Simulation summary

GeIn$_{2}$O$_{6}$Zn (space group R3) was studied in r2SCAN, where its n (E ⊥ c) equals 2.091 and its n (E ∥ c) equals 2.038. Within r2SCAN, CuH$_{10}$C$_{10}$P$_{2}$O$_{2}$I (space group C2) is found to have an index of refraction (polarization at polar angle 24° from z, azimuth 0° from x) of 1.717, an index of refraction for b-polarized light of 1.907 and an index of refraction (polarization at polar angle 66° from z, azimuth 180° from x) of 1.997.